Calculated properties

CsBaLaF6 in I4mm
functional: HSE
calculated band gap: 7.4 eV

K₂PbH₂S₃ in P1
functional: HSE
calculated band gap: 2.8 eV

K₂MoO₃(TeO₃) in R3m
functional: HSE
calculated band gap: 3.5 eV

MgZr2S4 in P2/m
functional: GGA-PBEsol
calculated band gap: 0.0 eV

calcium cerium vanadium oxide (CaCeV₂O₈) in I4̄m2
functional: HSE
calculated band gap: 3.3 eV

lead iodide (PbI₂) in Pnnm
functional: DD-RSH-CAM with spin-orbit coupling
calculated band gap: 2.3 eV
measured: PbI2 (hexagonal, P-3m1): band gap = 2.3 eV (300 K, direct)

sodium tungsten oxide (Na₂W₂O₇) in Cmc2₁
functional: HSE
calculated band gap: 3.6 eV

manganese osmium arsenide (MnOsAs) in P6̄2m
functional: r²SCAN
calculated band gap: 0.0 eV

KLiZnS2 in I-4m2
functional: r²SCAN
calculated band gap: 3.1 eV

NO3Br in P21
functional: HSE
calculated band gap: 3.9 eV

K₂Ga₂As₂O₇ in P3̄m1
functional: r²SCAN+rVV10
calculated band gap: 4.5 eV

cesium titanium oxide (Cs₂Ti₃O₇) in P4̄2₁m
functional: r²SCAN+rVV10
calculated band gap: 4.3 eV